| formula | method | energy relative to the initial configuration [eV] |
|---|---|---|
| Si: silicon with 2 Pt and 2 H added, structure fcfb01 | DFT (r2SCAN) | -1.56 |